compound, system, method, remark, atom-projected weight of W at the conduction band edge EC [%], CB edge exchange splitting (minority spin minus majority spin) [eV]
InGaZnO₄ (R3m) with [W_In] = 4.9×10²⁰ cm⁻³ (4% of all In sites), "Ga and Zn on distinct layers, neutral supercell dopants, host r2SCAN lattice constants, 3m site symmetry, SOC neglected", LAK on r²SCAN geometries, "not checked against measurements; dopant states pin the Fermi level, so the carrier count is an estimate", 6.4, 0.049